Computed values

* Co3GaAl3 (R-3m, no. 166), dilute Si impurity: r²SCAN (remark: it replaces Ga; with a chemical potential of 0.0 eV for the replaced atom) heat of solution from its element -0.43 eV
* rhombohedral graphite (C), dilute Ba impurity: r2SCAN+rVV10 (remark: it replaces C) heat of solution from its element 7.65 eV, heat of solution at saturation 8.77 eV, change of volume 4.8 Å³ per solute atom, strongest binding with a neighbouring vacancy 6.84 eV
* TaAs (I41md), dilute Al solute: r²SCAN (remark: it replaces As; with a chemical potential of -0.99 eV for the replaced atom) heat of solution from its element 1.53 eV
* Fe3C-type Pd3Si, dilute Ga impurity: r²SCAN (remark: it replaces Si; with a chemical potential of -2.33 eV for the replaced atom) heat of solution from its element -1.83 eV
* Er (P63/mmc), dilute Co solute: r²SCAN (remark: it replaces Er; 4f moments left out) heat of solution from its element 1.56 eV, heat of solution at saturation 1.94 eV, change of volume -20.4 Å³ per solute atom, solute moment -1.8 μB
* V3Au2 (I4/mmm), dilute Ca solute: r²SCAN (remark: it replaces Au; with a chemical potential of -0.21 eV for the replaced atom) heat of solution from its element 0.13 eV
* Ni3Sn4 (C2/m), dilute Zn solute: r²SCAN (remark: it replaces Ni; with a chemical potential of -0.42 eV for the replaced atom) heat of solution from its element 0.29 eV
* CsCl-type TiRe, dilute As impurity: r²SCAN (remark: it replaces Re; with a chemical potential of -0.52 eV for the replaced atom) heat of solution from its element -1.48 eV
* Cr (Im-3m, no. 229), dilute Y impurity: r²SCAN (remark: it replaces Cr) heat of solution from its element 3.06 eV, heat of solution at saturation 3.06 eV, change of volume 23.4 Å³ per solute atom, solute moment 0.1 μB
* Heusler Rh2CuSn, dilute Ni impurity: r²SCAN (remark: it replaces Cu; with a chemical potential of -0.35 eV for the replaced atom) heat of solution from its element -0.02 eV
* BaNi9As5 (P63/mmc), dilute Si solute: r²SCAN (remark: it replaces As; with a chemical potential of -1.15 eV for the replaced atom) heat of solution from its element -1.49 eV
* NbSiAs (P4/nmm, no. 129), dilute Ga impurity: r²SCAN (remark: it replaces Si; with a chemical potential of -0.35 eV for the replaced atom) heat of solution from its element -0.04 eV